## Hf2PdCu3Al2 in P3m1
DFT (r2SCAN) results
C11: 254 GPa
C12: 103 GPa
C13: 90.0 GPa
C33: 275 GPa
C44: 72.8 GPa
C14: -5.0 GPa

## Bi2FeInO6 in R3
r2SCAN+U results
C11: 197 GPa
C12: 120 GPa
C13: 45.9 GPa
C33: 131 GPa
C44: 35.0 GPa
C14: 18.5 GPa

## La5SnSe4 in I4/m
r2SCAN+rVV10 results
C16: 25.8 GPa

## La4N2S3 in C2/m
r2SCAN+rVV10 results
C11: 114 GPa
C12: 59.7 GPa
C13: 38.1 GPa
C22: 137 GPa
C23: 38.9 GPa
C33: 106 GPa

## C15H6CuN7S in Pmn2_1
r2SCAN+rVV10 results
C44: 10.5 GPa
C55: 14.2 GPa
C66: 6.2 GPa

## Ti4MnCo in P4/mmm
DFT (r2SCAN) results
C11: 219 GPa
C12: 50.4 GPa
C13: 83.8 GPa
C33: 134 GPa
C44: 84.3 GPa
C66: 47.2 GPa

## Fe2CoNi9 in P4/mmm
DFT (r2SCAN) results
C11: 282 GPa
C12: 189 GPa
C13: 164 GPa
C33: 301 GPa
C44: 140 GPa
C66: 150 GPa

## Y4RuIr in C2/c
DFT (r2SCAN) results
C46: 1.3 GPa

## Cs2KAgF6 in Fm-3m
DFT (r2SCAN) results
C11: 77.9 GPa
C12: 16.7 GPa
C44: 12.0 GPa

## C12H8Ag2N4 in C2/c
r2SCAN+rVV10 results
C44: 4.2 GPa
C55: 18.2 GPa
C66: 29.8 GPa
C15: -21.1 GPa
C25: -15.1 GPa
C35: -13.0 GPa

## ScCuZn2 in Cmcm
DFT (r2SCAN) results
C11: 147 GPa
C12: 77.5 GPa
C13: 90.5 GPa
C22: 143 GPa
C23: 76.2 GPa
C33: 133 GPa

## Sr2Zn2Sn in C2/m
DFT (r2SCAN) results
C11: 65.9 GPa
C12: 27.6 GPa
C13: 15.8 GPa
C22: 67.8 GPa
C23: 21.0 GPa
C33: 61.7 GPa

## La4SiAs2Se in P2/m
r2SCAN+rVV10 results
C44: 54.9 GPa
C55: 55.5 GPa
C66: 41.6 GPa
C15: -20.3 GPa
C25: 20.0 GPa
C35: -2.1 GPa

## CaY2F8 in C2/m
DFT (r2SCAN) results
remark: elastically unstable
C46: -6.3 GPa

## Ca3Cu4Si2 in C2/m
DFT (r2SCAN) results
C11: 89.9 GPa
C12: 37.3 GPa
C13: 36.4 GPa
C22: 128 GPa
C23: 44.1 GPa
C33: 88.5 GPa

## YRh6Ga5 in Cmmm
DFT (r2SCAN) results
C11: 269 GPa
C12: 121 GPa
C13: 177 GPa
C22: 275 GPa
C23: 167 GPa
C33: 194 GPa